[DFT-r2SCAN] Y3Ru2Hg (P4/mmm): unscreened intraband plasma energy = 5.22 eV, lowest of the three principal unscreened plasma energies = 5.16 eV, first (lowest) plasmon energy = 12.01 eV, plasmonic quality factor −ε_1/ε_2 at 633 nm = 0.05, solar absorptance α_s (opaque) = 42 %, fraction of daylight transmitted by a 10-nm-thick film = 31 %
[DFT-r2SCAN] Mg6Au5Ge (Cmmm): unscreened intraband plasma energy = 6.80 eV, lowest of the three principal unscreened plasma energies = 6.41 eV, first (lowest) plasmon energy = 10.09 eV, plasmonic quality factor −ε_1/ε_2 at 633 nm = 2.2, solar absorptance α_s (opaque) = 14 %, fraction of daylight transmitted by a 10-nm-thick film = 24 %
[DFT-r2SCAN] NbMnPt2 (P4/mmm): unscreened intraband plasma energy = 4.09 eV, lowest of the three principal unscreened plasma energies = 3.83 eV, first (lowest) plasmon energy = 13.15 eV, solar absorptance α_s (opaque) = 41 %, fraction of daylight transmitted by a 10-nm-thick film = 11 %, width of the photon-energy range with hyperbolic dispersion = 0.00 eV
[DFT-r2SCAN] HfCuAl (P-62m): unscreened intraband plasma energy = 2.17 eV, lowest of the three principal unscreened plasma energies = 2.09 eV, first (lowest) plasmon energy = 15.90 eV, solar absorptance α_s (opaque) = 42 %, fraction of daylight transmitted by a 10-nm-thick film = 19 %, width of the photon-energy range with hyperbolic dispersion = 0.00 eV